{"compound": "MgS2Se2Zn3", "space_group": "P3m1, No. 156", "system": "neutral zinc-on-magnesium antisite, 32-atom cell, μi = μi(pure element)", "method": "DFT (r2SCAN)", "formation energy [eV]": 1.4}
{"compound": "S2W", "system": "neutral sulfur-on-tungsten antisite in a sheet, 36-atom cell, W-rich growth conditions", "method": "SevenNet-0 (machine-learned potential)", "formation energy [eV]": 5.6}